Simulation summary

- amine-functionalized monoclinic HfO2(001) bearing 3.8 bridging NH2 and 3.8 bridging OH groups per square nanometer, reaction MoO2Cl2 → MoO2Cl(H)* + Cl* (addition of the surface's O-H to its oxo ligand, with what it took from the surface in brackets, in which further bonds part too), A = 1.06 nm² per cell: rev-vdW-DF2//r2SCAN+rVV10 (remark: not checked against measurements; other bonds change too; the slab has a lower form) ΔE_r for forming the adsorbed products from the non-interacting reactants -1.34 eV